Calculated properties

Formula	Space group	System	Method	Remark	⁶⁹Ga isotropic hyperfine coupling [MHz]	Ga-69 dipolar hyperfine constant A_dip (A∥ = A_iso + 2A_dip) [MHz]
wurtzite GaN	P63mc	Fe on Ga's site next to a vacancy of N, charge 0, spin 2, about Cs symmetry, nucleus: Ga with 3 N at 1.94 Å, 3.08 Å from the atom with the most spin	PBEsol on HSE06 geometries	the isotropic part lacks core polarization	19.3	1.48
β-Ga2O3	-	Mn at the Ga position (Mn_Ga), charge 0, spin 2, on the Ga site with 6 O at a mean 2.00 Å, about C1 symmetry, nucleus: Ga with 6 O at 1.90 to 2.13 Å, 3.06 Å from the atom with the most spin	r2SCAN on HSE06 geometries	the isotropic part lacks core polarization; in a test radical the isotropic part was over 25% off the all-electron value	11.6	0.67
InGaZnO4	P2/m	vacancy of Ga next to a vacancy of O, Ga and Zn ordered in rows, charge 0, spin 1/2, on the O site with 2 Ga and 2 Zn at a mean 1.99 Å, about C1 symmetry, nucleus: Ga with 5 O at 1.87 to 2.17 Å, 1.88 Å from the atom with the most spin	r2SCAN on HSE06 geometries	the isotropic part lacks core polarization; in a test radical the isotropic part was over 25% off the all-electron value	-91.1	-0.92
GaAs	-	N interstitial defect (N_i), charge 0, spin 1/2, about C2v symmetry, nucleus: Ga with 4 As at 2.43 to 2.45 Å, 5.8 Å from the atom with the most spin, mean of 4 alike	r2SCAN on HSE06 geometries	the isotropic part lacks core polarization; in a test radical the isotropic part was over 25% off the all-electron value	23.4	2.77